DFT results

PbCdNa2 in F-43m
functional: r2SCAN meta-GGA
DOS(EF): 0.099 per eV per atom

MoICl3 in Cc
functional: r2SCAN+U+rVV10
density of states at the Fermi level with spin-orbit coupling: 0.15 per eV per atom

PuULiSe4 in Imma
functional: r2SCAN+rVV10
Js: 0.40 T
spin polarization ratio at the Fermi level: 100 %

BaB2Se4 in Cccm
functional: r2SCAN+rVV10
formation energy per atom: -0.85 eV atom⁻¹

Ga10CuLa3 in Pmmm
functional: r2SCAN meta-GGA
average atomic basin volume of lanthanum from Bader analysis: 23.7 Å3
average atomic basin volume of copper from Bader analysis: 14.7 Å3
average atomic basin volume of gallium from Bader analysis: 20.5 Å3

C14H12Br2O2 in C2/c
functional: HSE06 hybrid DFT
calculated energy gap: 4.86 eV

KNaHfBr6 in P-31c
functional: r2SCAN+rVV10
volume per atom: 33.5 A^3/atom

C13H8Cl2O in C2/c
functional: HSE06 hybrid DFT
calculated energy gap: 3.74 eV

Bi2Ba3TeO9 in P-3c1
functional: HSE06 hybrid DFT
calculated energy gap: 3.11 eV

Al2IrTi8 in Immm
functional: r2SCAN meta-GGA
formation energy per atom: -0.35 eV atom⁻¹

Au2Zn8In in C2/m
functional: r2SCAN meta-GGA
ε″ (interband, 3 eV): 10
ε″ (interband, 5 eV): 2.4

RbMn(CN)3 in P21/c
functional: r2SCAN meta-GGA
opposite-spin valence band edge below the VBM: 0.73 eV
energy of the other spin channel's band edge above the conduction band minimum: 2.25 eV

A15 V3Ir in Pm-3n
functional: r2SCAN meta-GGA
DOS(EF): 0.45 per eV per atom

LaPdSn3 in I4mm
functional: r2SCAN meta-GGA
ωp: 4.15 eV
rms Fermi velocity ⟨v_F²⟩^(1/2): 8.39 ×10⁵ m/s
interconnect figure of merit ρλ: 24.6 ×10⁻¹⁶ Ω m²
smallest principal plasma frequency: 2.45 eV
maximum Drude plasma frequency: 4.77 eV
ρλ along the most favorable axis: 19.2 ×10⁻¹⁶ Ω m²

AgNpO2(SeO3) in P21/c
functional: r2SCAN+U
ΔE_hull: 14 meV/atom
crystallographic density Dx: 7.01 g/cm3

TaZrAs in Pnma
functional: r2SCAN meta-GGA
calculated energy gap: 0.00 eV

Fe6BC in Pmc21
functional: r2SCAN meta-GGA
volume per atom: 9.7 A^3/atom

TbSm3O6 in R-3
functional: r2SCAN meta-GGA
electron effective mass for density of states calculations: 0.47 m_e
effective density of states at the conduction band edge at room temperature: 8.1e+18 cm^-3
E_CB2 − E_CB1: 0.57 eV
effective mass of holes: 5.6 m_e
hole DOS mass mdh: 11 m_e
NV (300 K): 9.2e+20 cm^-3

NaCaFe2Si4O12 in P1
functional: HSE06 hybrid DFT
calculated direct band gap: 1.41 eV

In3MgBa in I-4m2
functional: r2SCAN meta-GGA
elastic constant C11: 71.3 GPa
elastic constant C12: 21.2 GPa
elastic constant C13: 24.6 GPa
elastic constant C33: 74.7 GPa
elastic constant C44: 32.6 GPa
elastic constant C66: 25.8 GPa

MnCe8S17 in C2/m
functional: r2SCAN meta-GGA
S 3p-band center vs. EF (occupied states): -2.69 eV

ordered CuI0.5Cl1.5 in Pm
functional: r2SCAN+U+rVV10
calculated direct band gap: 0.34 eV
calculated E_gap with SO coupling: 0.24 eV

Sc4TiRh5 in P4/mmm
functional: r2SCAN meta-GGA
elastic constant C11: 219 GPa
elastic constant C12: 126 GPa
elastic constant C13: 128 GPa
elastic constant C33: 195 GPa
elastic constant C44: 57.7 GPa
elastic constant C66: 57.9 GPa

Tl2In3I5 in C2/m
functional: r2SCAN+rVV10
elastic constant C44: 5.6 GPa
elastic constant C55: 10.7 GPa
elastic constant C66: 18.1 GPa
elastic constant C15: -3.4 GPa
elastic constant C25: -7.6 GPa
elastic constant C35: 11.1 GPa

Mo6V2Nb in P-1
functional: r2SCAN meta-GGA
number of electrons in occupied 4d states per Nb atom: 4.3
Nb 4d-band center vs. EF (occupied states): -2.21 eV
number of electrons in occupied 3d states per V atom: 3.9
V 3d-band center vs. EF (occupied states): -1.51 eV
number of electrons in occupied 4d states per Mo atom: 5.2
Mo 4d-band center vs. EF (occupied states): -2.59 eV

ZnNbTi6 in P4/mmm
functional: r2SCAN meta-GGA
Ti 3d projected DOS at the Fermi level (states/eV per Ti atom): 1.11
Nb 4d projected DOS at the Fermi level (states/eV per Nb atom): 0.65
Zn 3d projected DOS at the Fermi level (states/eV per Zn atom): 0.016

Zn3Mo in Cmmm
functional: r2SCAN meta-GGA
average Bader charge of Mo: 0.14 e
average Bader charge of Zn: -0.05 e

SnSc4C2As in P-6m2
functional: r2SCAN meta-GGA
ε″ (interband, 3 eV): 8.6
ε″ (interband, 5 eV): 7.9

RuMnBa2O6 in C2/m
functional: r2SCAN+U shifted to the HSE06 gap
calculated excess of the optical onset over the energy gap: 0.03 eV
photon energy hν at the 10 per micron onset of direct absorption: 2.03 eV
direct absorption coefficient at 589 nm: 13 per μm
ideal solar cell efficiency for a 0.5 μm thick absorber with direct absorption only: 31.3 %

Ba2RbSbO5 in Immm
functional: r2SCAN meta-GGA
average Bader charge of Rb: 0.84 e
average Bader charge of Ba: 1.54 e
average Bader charge of Sb: 2.97 e
average Bader charge of O: -1.38 e

Ca2Zn4Ge3Si in P-4m2
functional: r2SCAN meta-GGA
lightness in the CIE L*a*b* color space: 75
CIELAB red-green coordinate a*: 0.00
CIELAB b* (+ yellow, − blue): -7
CIELAB chroma: 7

Cd3CaCs4Br12 in Im-3m
functional: r2SCAN+rVV10
volume per atom: 33.9 A^3/atom